* ε-dititanium nitride [P4₂/mnm, No. 136], +1.5% axial strain along [110] at fixed cross-section: HSE (remark: without LO-TO splitting) highest Γ-point phonon frequency 653 1/cm
* AuPd₂Sc₃ [P4/mmm, No. 123]: GGA-PBEsol bulk modulus B0 122 GPa
* ZnCd₂Se₃ [I-4m2, No. 119], under 6 GPa: PET-OMat-S+D3(BJ) (machine-learned potential) average volume per atom 24.3 Å³ per atom
* AlInCuLiTe₃S [P1, No. 1]: vdW-DF2 average volume per atom 30.1 Å³ per atom
* Hg₂Cd₃S₅ [R3m, No. 160], -2% uniaxial deformation along [0001]: CAM-B3LYP calculated direct band gap 3.615 eV, strain energy 2.526 meV per atom, uniaxial stress (+ tensile, − compressive) -1.546 GPa
* TaV₂TiC₄ [R3m, No. 160]: HSE formation enthalpy -0.71 eV atom⁻¹
* SrCrO₄ (strontium chromate(VI)) [I4₁/amd, No. 141]: DFT-LDA (remark: doubtful) direction-averaged hole mass mh (harmonic mean) 5.046 m_e
* 10H-zinc monosulfide, +0.75% isotropic strain within the (11-20) plane: r²SCAN cell length c 31.37 Å, ρ 4.097 g/cm^3, mean nearest-neighbour (NN) spacing 2.338 Å, minimum first-shell coordination distance d_min of S 2.338 Å, distance from sulfur to the furthest atom in its first coordination sphere 2.348 Å, relative change in the (11-20) interplanar spacing -0.584 % [expt.: unstrained ZnS (phase not stated): density = 4100 kg/m³, or 4.1 g/cm³ (Ag-activated scintillator); unstrained ZnS (wurtzite 10H, P63mc): a = 3.824, c = 31.2 Å]